First-principles data

formula	symmetry	method	second-order elastic constant C$_{13}$ [GPa]	second-order elastic constant C$_{33}$ [GPa]	second-order elastic constant C$_{44}$ [GPa]	Poisson's ratio ν$_H$ in the Hill approximation	longitudinal sound velocity v$_l$ (polycrystalline) [km/s]	v$_t$ (polycrystal) [km/s]
SrHOBr	P63mc	PBEsol	20.13	62.51	10.02	0.323	3.800	1.942